Computed values

With RPBE//rev-vdW-DF2, we obtain for the reaction BH2Cl* → BH2* + Cl* on Ir(111) (remark: not checked against measurements) a reaction energy (each species adsorbed separately) of 0.00 eV.
Calculations on RuO(Me-amd)* decomposition to RuO* and Me-amd* on Ru(0001) (Me-amd: N,N'-dimethylacetamidinate) with rev-vdW-DF2 (remark: this method puts whole depositions too far uphill) yield a reaction energy (each species adsorbed separately) of 0.13 eV.
With rev-vdW-DF2//r2SCAN+rVV10, we obtain for the etch step (*NH)2(*O)SiF + HF(g) + H2O(g) → (*NH)2SiF2 + *OH + H2O(g) (HF breaking the Si-O back bond, with H2O as the proton's relay) on a-Si2N2O with coverages of 1.7 nm⁻² for NH2, 3.4 nm⁻² for OH and 3.4 nm⁻² for NH (at the Si that starts bonded to F at 1.59, O at 1.64, N at 1.69 and N at 1.71 Å, whose 1.64 Å bond breaks, 1.18 nm² cell) (remark: not checked against measurements; its edge-sharing tetrahedra may be unusually reactive; one patch of a glass that a learned potential made; one site of one small amorphous model; the surface is metastable, as it has a lower form) a reaction energy (from the separated reactants to the separated products) of -0.73 eV, a reaction energy (from the separated reactants to the adsorbed products, before desorption) of -1.24 eV and a desorption energy of the gaseous product of 0.52 eV.
Calculations on Rh–CH2CHCH2 bond cleavage in adsorbed Rh(CH2CHCH2), giving Rh* + CH2CHCH2*, on Rh(211) with rev-vdW-DF2 (remark: this method puts whole depositions too far uphill) yield a reaction energy (each species adsorbed separately) of -0.13 eV.
With optB88-vdW//rev-vdW-DF2, we obtain for the reaction HI* + Br* → HBr* + I* on W(110) (remark: not checked against measurements) a reaction energy (each species adsorbed separately) of 0.07 eV.
With optB88-vdW//r2SCAN+rVV10, we obtain for the reaction MoCl5 → MoCl4* + Cl* at a full inhibitor layer of pyridine (bound by pyridine → C5H4N* + H*; 3.8 per nm²), less one molecule per cell, on bare C54-TiSi2(001) slab (1.57 nm² cell) (remark: not checked against measurements; other bonds change too; the inhibitors move aside, over an unknown barrier; the slab has a lower form) a reaction energy (from the separated reactants to the adsorbed products) of -5.34 eV.
With optB88-vdW//rev-vdW-DF2, we obtain for the reaction cyclo[C(CH2)CHCHCHCH]* → cyclo[C(CH)CHCHCHCH]* + H* on Ni-terminated δ-Ni2Si(100) (axes b < a < c) (remark: not checked against measurements) a reaction energy (each species adsorbed separately) of 0.70 eV.
With rev-vdW-DF2//r2SCAN+rVV10, we obtain for the reaction SiMe(NMe2)3 → C7H20N3Si* + H* (by C-H scission; SiMe(NMe2)3 = tris(dimethylamino)(methyl)silane) on clean (110) surface of molybdenum (1.12 nm² cell) (remark: not checked against measurements) a reaction energy (from the separated reactants to the adsorbed products, with the surface annealed) of -2.33 eV.